Computed values

With hybrid DFT (HSE06), we obtain for a Ga atom (bonded to 3 N at 1.89 to 1.90 Å; 2.1 Å from the defect's centre; 0.9 Å into the GaN from the interface at the Ga face (0001) of GaN) at an N vacancy with added H (charge +2; 1.4 Å into the GaN from the interface at the Ga face (0001) of GaN) in a stack of pseudomorphic Al0.25Ga0.75N on GaN(0001) (remark: one small model of the interface; the alloy is an ordered stand-in; the passivant doesn't stay bonded at the defect) a Ga IAO charge (ground state) of 0.82 e.

With hybrid DFT (HSE06), we obtain for a Ga atom (bonded to 1 O at 2.08 Å and 2 As at 2.62 to 2.66 Å; 0.0 Å from the defect's centre; 0.1 Å into the GaAs from the interface) at a Ga dangling bond (backed by two As and one O) (charge -1; 0.1 Å into the GaAs from the interface) in a stack of Al<sub>2</sub>O<sub>3</sub> on GaAs(001) with Ga termination (remark: one small model of the interface) a Ga IAO charge (ground state) of 0.08 e.

Calculations on a Ga atom (bonded to 4 O at 1.85 to 1.87 Å; 3.8 Å from the defect's centre; 3.6 Å into the amorphous In3GaZn2O8 from the interface) at an O vacancy with added 2 H (charge +2; 1.3 Å into the amorphous In3GaZn2O8 from the interface) in a stack of amorphous HfO2 on amorphous In3GaZn2O8 with hybrid DFT (HSE06) (remark: one small model of the interface) yield a Ga IAO charge (ground state) of 1.05 e.